Calculated properties

At the r2SCAN+rVV10 level, ordered MoSe1.5S0.5 (P3m1) shows a dν/dP of the highest-wavenumber mode of 2.9 cm-1/GPa, a Grueneisen coefficient of the highest-lying vibrational mode of 0.26, a smallest Gruneisen parameter of phonon modes at 50 cm-1 and above of 0.2 and a K of 39 GPa.
According to r2SCAN+rVV10, Hg5Se4S (R3m) has a dν/dP of the highest-wavenumber mode of 6.5 cm-1/GPa, a Grueneisen coefficient of the highest-lying vibrational mode of 1.42, a smallest Gruneisen parameter of phonon modes at 50 cm-1 and above of 0.8 and a K of 55 GPa.
According to r2SCAN, wurtzite-stannite CdCu2SiSe4 has a dν/dP of the highest-wavenumber mode of 6.7 cm-1/GPa, a Grueneisen coefficient of the highest-lying vibrational mode of 1.07, a smallest Gruneisen parameter of phonon modes at 50 cm-1 and above of -0.4 and a K of 66 GPa.
According to r2SCAN, Cr2Ta (Fd-3m) has a dν/dP of the highest-wavenumber mode of 3.0 cm-1/GPa, a Grueneisen coefficient of the highest-lying vibrational mode of 1.85, a smallest Gruneisen parameter of phonon modes at 50 cm-1 and above of 0.7 and a K of 259 GPa.